First-principles data

1. Ga3O3N [Imm2]: r2SCAN+rVV10 mean atomic volume 10.2 Å3/atom
2. lutetium bismuth zirconium oxide (LuBi15Zr8O40) [P1]: r2SCANh formation energy per atom -2.24 eV/atom
3. Ag3SbTe3 [R-3]: HSE06 with spin-orbit coupling where it matters, at 300 K HSE06 hole DOS mass 1.57 mₑ
4. LiCu2Zn2 intermetallic [I4/mmm]: r²SCAN mean atomic volume 12.8 Å3/atom
5. Hf6N [P-31c]: r²SCAN rigidity modulus 72 GPa, Young modulus 182 GPa
6. Pr3Ni6Si2 [Im-3m]: PBEsol rigidity modulus 60 GPa, Young modulus 153 GPa
7. strontium vanadium oxide (SrV2O5) [Pmmn], start: r²SCAN: spin-polarised G0W0 from r2SCAN E(lowest empty d) − E_CBM (G0W0, r2SCAN starting point) 0.00 eV
8. CaMg2Sb2 [P-3m1], (10-11) surface: band alignment in G0W0 (on r2SCAN's bands) G0W0 ionization potential 4.55 eV, G0W0 electron affinity of the most stable surface 2.70 eV
9. BaGeO3 [P212121]: DD-r2SCANH with spin-orbit coupling excess of the smallest direct bandgap over the fundamental bandgap at the DD-r2SCANH level 0.05 eV
10. cristobalite-type GeO2 [P41212]: r²SCAN K_0 20 GPa [experimental value: GeO2 (rutile, P42/mnm): bulk modulus 265 GPa]
11. zirconium titanium zinc nitride (ZrTiZnN) [P63mc], (0001) facet, slab: large: r²SCAN r²SCAN ΔE_ads(H) -1.48 eV, r²SCAN adsorption energy of OH -2.822 eV, E_ads(H) − E_ads(OH) (r²SCAN) 1.34 eV
12. α-Si3N4 [P31c], silicon-site zinc: the study of a defect (r2SCAN, along one configuration coordinate) full width at half-maximum (FWHM) of the defect-related PL band at 300 K 0.66 eV, Huang-Rhys factor of the defect 8.1
13. Mn5GeB2 [I4/mcm]: r²SCAN elongation of the equilibrium crystal habit 1, flatness of the minimum-surface-energy crystal shape 1.159, Wulff area fraction of the main facet family 34 %, surface energy weighted by Wulff facet area fractions 1.91 J/m^2, 5 nm particle formation energy -0.100 eV/atom, sphericity of the Wulff shape 0.97
14. VSCl (100) [C2/m]: r2SCAN+rVV10 valence band maximum below the vacuum level 5.79 eV
15. Ca3SbBO3 [P63/mmc]: G0W0 from r2SCAN theoretical E_g^QP (G₀W₀) 3.66 eV
16. In4SnS4 [Pa-3], (111) surface: r²SCAN surface energy per unit area 0.51 J/m^2